SrAu4Sb (F-43m), neutral Au-on-Sb antisite, 24-atom cell by r²SCAN -> mean density of states in a window of roughly ±0.4 eV centred on EF 0.269 states/eV per atom